Calculated properties

Task: estimate the r2SCAN result for Sr2AlSi3 (Imm2).
Answer: electric field gradient (EFG) Vzz at aluminum nuclei -0.67 ×10²¹ V/m², asymmetry parameter of the electric field gradient at Al 0.01, size of the Al NMR quadrupolar coupling CQ 2.37 MHz and highest ν_NQR(Al) 0.712 MHz

Q: What does r²SCAN+rVV10 give for Rb2HgCl2F2 (I4/mmm)?
A: The electric field gradient (EFG) Vzz at rubidium nuclei is 1.51 ×10²¹ V/m², the asymmetry parameter of the electric field gradient at Rb is 0.00, the size of the Rb NMR quadrupolar coupling CQ is 4.89 MHz, the highest ν_NQR(Rb) is 2.44 MHz, the electric field gradient (EFG) Vzz at chlorine nuclei is 12.3 ×10²¹ V/m² and the asymmetry parameter of the electric field gradient at Cl is 0.00.

Task: estimate the r²SCAN+U result for CrTlNa2F8 (Cmmm, orthorhombic).
Answer: electric field gradient (EFG) Vzz at sodium nuclei 0.42 ×10²¹ V/m², asymmetry parameter of the electric field gradient at Na 0.34, size of the Na NMR quadrupolar coupling CQ 1.05 MHz, highest ν_NQR(Na) 0.537 MHz, electric field gradient (EFG) Vzz at thallium nuclei 33.4 ×10²¹ V/m² and asymmetry parameter of the electric field gradient at Tl 0.76

Q: What does r2SCAN give for ScAuSi (P63mc)?
A: The electric field gradient (EFG) Vzz at scandium nuclei is 0.02 ×10²¹ V/m², the electric field gradient (EFG) Vzz at silicon nuclei is 2.45 ×10²¹ V/m² and the asymmetry parameter of the electric field gradient at Si is 0.00.

Task: estimate the r2SCAN result for Ba3Rh6PtB2 (R-3m).
Answer: electric field gradient (EFG) Vzz at rhodium nuclei -9.84 ×10²¹ V/m², asymmetry parameter of the electric field gradient at Rh 0.43, electric field gradient (EFG) Vzz at boron nuclei -0.59 ×10²¹ V/m², asymmetry parameter of the electric field gradient at B 0.00, size of the B NMR quadrupolar coupling CQ 0.575 MHz and highest ν_NQR(B) 0.287 MHz

Q: What does r2SCAN give for CoFeV (I4mm, tetragonal)?
A: The electric field gradient (EFG) Vzz at cobalt nuclei is -2.01 ×10²¹ V/m², the asymmetry parameter of the electric field gradient at Co is 0.00, the size of the Co NMR quadrupolar coupling CQ is 20.4 MHz and the highest ν_NQR(Co) is 4.37 MHz.

Task: estimate the r2SCAN result for LaCuAl2 (Cmcm).
Answer: electric field gradient (EFG) Vzz at lanthanum nuclei 5.96 ×10²¹ V/m², asymmetry parameter of the electric field gradient at La 0.03, size of the La NMR quadrupolar coupling CQ 29.7 MHz, highest ν_NQR(La) 6.36 MHz, electric field gradient (EFG) Vzz at copper nuclei -0.87 ×10²¹ V/m² and asymmetry parameter of the electric field gradient at Cu 0.98

Q: What does r²SCAN+rVV10 give for Hf2KTe4 (C2/m, monoclinic)?
A: The electric field gradient (EFG) Vzz at potassium nuclei is -1.76 ×10²¹ V/m², the asymmetry parameter of the electric field gradient at K is 0.30, the size of the K NMR quadrupolar coupling CQ is 2.57 MHz, the highest ν_NQR(K) is 1.30 MHz, the electric field gradient (EFG) Vzz at hafnium nuclei is -10.0 ×10²¹ V/m² and the asymmetry parameter of the electric field gradient at Hf is 0.08.